DFT results

Compound, System, Functional, Remark, Arrhenius activation energy of the reaction from the adsorbed state (250 °C) [eV], Log10 of the rate constant of the reaction from the adsorbed state in s⁻¹ (250 °C), Log10 of the reverse rate constant in s⁻¹ (250 °C), Log10 of the reaction probability per collision (250 °C)
amorphous SiO2 with 4.1 OH/nm², "reaction O-H* + Ta(NtBu)(NMe2)3 → O-Ta(NtBu)(NMe2)2* + HNMe2 (Ta(NtBu)(NMe2)3 = (tert-butylimido)tris(dimethylamido)tantalum), 10 Pa gas pressure, 1.45 nm² cell", transition-state theory on rev-vdW-DF2//r2SCAN+rVV10, this method missed its lab check on sticking probabilities; a lower path may exist; one patch of a glass that a learned potential made; the saddle may be that of another motion; the slab has a lower form, 0.19, 10.3, 6.4, 0.0